| Compound | Space group | System | Method | Remark | Result |
|---|---|---|---|---|---|
| Ce-Ag-Cd compound CeAgCd2 | Fm-3m | (110) slab, 5.0 Å film | MVS | - | DOS within ~0.2 eV of EF 0.439 states/eV per atom; spin polarization near EF 26.86 %; highest spin moment of any atom 1.128 μ_B |
| Y-Sc-In compound Y3ScIn4 | P4/mmm | (110) slab, 12.9 Å film | r2SCAN+rVV10 | - | DOS within ~0.2 eV of EF 0.692 states/eV per atom |
| Y5Te (yttrium telluride) | P4/mmm | (110) slab, 5.4 Å film | r2SCAN | - | DOS within ~0.2 eV of EF 1.323 states/eV per atom |
| Co-Cu compound CoCu2 | P-6m2 | (11-20) slab, 7.4 Å film | HSE06 | - | DOS within ~0.2 eV of EF 0.282 states/eV per atom; highest spin moment of any atom 2.165 μ_B |
| Hf2Mn3Fe | P63/mmc | (10-10) surface, 8.3 Å film | PBEsol | - | DOS within ~0.2 eV of EF 1.219 states/eV per atom; spin polarization near EF 5.79 %; highest spin moment of any atom 3.068 μ_B |
| Sc-Zr-Zn compound ScZrZn2 | P4/mmm | (110) slab, 6.9 Å film | r2SCAN+SOC | - | DOS within ~0.2 eV of EF 1.047 states/eV per atom |
| scandium digermanide(001) surface | Cmcm | 9.4 Å film | r2SCAN+SOC | - | DOS within ~0.2 eV of EF 0.376 states/eV per atom |
| Sc-Ag-Ga compound ScAgGa | Immm | (100) slab, 4.5 Å film | HSE06 | - | DOS within ~0.2 eV of EF 0.605 states/eV per atom |
| VNiGe | P21/m | (010) surface, 10.1 Å film | vdW-DF3-opt2 | - | DOS within ~0.2 eV of EF 0.786 states/eV per atom |
| Pd2AgGa | P4/mmm | (110) surface, 6.2 Å film | PBEsol | doubtful | DOS within ~0.2 eV of EF 0.275 states/eV per atom |
| PdAu6In2 | C2/m | (010) surface, 4.1 Å film | HSEsol | doubtful: the cells may differ in a second way, such as a distortion that only some of them made, so their differences needn't come from the stated change | DOS within ~0.2 eV of EF 0.176 states/eV per atom |
| AuNiSb (gold nickel antimonide) | F-43m | (110) slab, 6.4 Å film | HSE06 | doubtful | DOS within ~0.2 eV of EF 0.425 states/eV per atom |
| CsNaCd2Sb2 | P-3m1 | - | r2SCAN-L | - | DOS within ~0.2 eV of EF 0.057 states/eV per atom |
| ZrAgAl | - | (100) film, about 11 Å thick, with Zn for the outermost Ag | HSE06 | - | DOS within ~0.2 eV of EF 0.361 states/eV per atom |
| Pd3Au4Cu | C2/m | (010) surface, 6.0 Å film | r2SCAN | doubtful | DOS within ~0.2 eV of EF 0.648 states/eV per atom |
| As1 Ga2 Sb1(001) surface | P2_1 | 10.9 Å film | HSE06 | - | DOS within ~0.2 eV of EF 0.291 states/eV per atom |